1. CsRb2IrF6 (space group Pmmn): r2SCAN meta-GGA EFG V_zz (Cs) -12.5 ×10²¹ V/m², Cs-site field-gradient asymmetry parameter 0.63, magnitude of the Cs quadrupole coupling constant 1.04 MHz, maximum cesium nuclear quadrupole resonance (NQR) frequency 0.213 MHz, EFG V_zz (Rb) 4.26 ×10²¹ V/m², Rb-site field-gradient asymmetry parameter 0.39